Computed values

Al8 Ge1 in I4/mmm by SCAN+rVV10 (remark: doubtful) → density of states within about 0.4 eV of the Fermi level 0.425 states/eV per atom
Co1 Fe2 Sn1 in F-43m, In replacing Sn, 1 out of 8 by r²SCAN → density of states within about 0.4 eV of the Fermi level 0.724 states/eV per atom, spin polarisation near the Fermi level -53.35 %, net spin moment of the cell 51.78 μB, largest spin moment on one atom 2.958 μB
Ag3 Cr1 S4 in I-42m, neutral vacancy on the Ag sublattice (site 1 of 2), supercell of 32 atoms by r²SCAN → density of states within about 0.4 eV of the Fermi level 0.378 states/eV per atom, spin polarisation near the Fermi level 66.31 %, net spin moment of the cell 3.009 μB, largest spin moment on one atom 1.573 μB
6R-TaS₂, Fe replacing Ta (site 1 of 2), 1 out of 8 by rVV10 → density of states within about 0.4 eV of the Fermi level 0.463 states/eV per atom
Ge4 Sn1 in Cm, neutral vacancy on the Ge sublattice (site 6 of 8), supercell of 30 atoms by r2SCAN+rVV10 → density of states within about 0.4 eV of the Fermi level 0.186 states/eV per atom
Zr6FeSi2 in P31m, Pb substituting for Si, 1 in 6 by HSE06 (remark: doubtful: the cells may differ in a second way, such as a distortion that only some of them made, so their differences needn't come from the stated change) → density of states within about 0.4 eV of the Fermi level 0.627 states/eV per atom
La5 Ru2 Zn1 in Fmmm, neutral N in an interstitial position, supercell of 32 atoms by r²SCAN → density of states within about 0.4 eV of the Fermi level 0.810 states/eV per atom
La2Pt4Ga3Al in P-4m2, neutral Pt vacancy (site 2 of 3), 30-atom cell by r²SCAN → density of states within about 0.4 eV of the Fermi level 0.597 states/eV per atom
SrFe2In3 in Cmcm, Ru substituting for Fe, 1 in 8 by r²SCAN (remark: not the ground state) → density of states within about 0.4 eV of the Fermi level 0.540 states/eV per atom, spin polarisation near the Fermi level -27.05 %, net spin moment of the cell 18.56 μB, largest spin moment on one atom 2.902 μB
Sc2FeC2 in C2/m, Ru substituting for Fe, 1 in 6 by GGA-PBEsol → density of states within about 0.4 eV of the Fermi level 0.602 states/eV per atom, spin polarisation near the Fermi level 6.80 %, net spin moment of the cell 2.81 μB, largest spin moment on one atom 0.636 μB
Cu3 Pt4 in I4/mmm, Ir replacing Pt (site 1 of 2), 1 out of 20 by HSE06 → density of states within about 0.4 eV of the Fermi level 0.603 states/eV per atom
Ca5 Cd1 Cu2 in Fmmm, Li replacing Cd, 1 out of 4 by r²SCAN → density of states within about 0.4 eV of the Fermi level 0.668 states/eV per atom